First-principles data

Mo(CH2CHCHCH2)3(a) → Mo(CH2CHCHCH2)2(CH2CHCCH2)(a) + H(a) on the Mo(110) surface with a preadsorbed oxygen density of 11.4 atoms/nm² (slab area 1.75 × 10⁻¹⁴ cm² per cell) was studied in harmonic transition-state theory on r²SCAN+rVV10//rev-vdW-DF2 (remark: the same calculation in rev-vdW-DF2 missed its lab check on clean surfaces' barriers; the layer has a lower arrangement that the search missed; the barrier may be far too high, as the path may not begin at the reactant's lowest pose; the layer rearranges into a higher form than its reference, and a lower one may exist; may be too fast, as any rise to the separated fragments isn't counted), where its decadic logarithm of the forward rate coefficient in s⁻¹ at 200 °C equals -0.3, its decadic logarithm of the forward rate coefficient in s⁻¹ at 300 °C equals 2.1 and its decadic logarithm of the forward rate coefficient in s⁻¹ at 400 °C equals 3.8. the reaction AlClF2* → AlClF* + F* on Al-terminated NiAl(100) was studied in harmonic transition-state theory on r²SCAN+rVV10//rev-vdW-DF2 (remark: the same calculation in rev-vdW-DF2 missed its lab check on barriers), where its decadic logarithm of the forward rate coefficient in s⁻¹ at 200 °C equals 6.9, its decadic logarithm of the forward rate coefficient in s⁻¹ at 300 °C equals 8.0, its decadic logarithm of the forward rate coefficient in s⁻¹ at 400 °C equals 8.8, its log10 of the reverse rate constant in s⁻¹ at 300 °C, per site at unit coverages equals 8.6 and its log10 of the reactive uptake coefficient per gas-surface collision at T = 300 °C equals 0.0.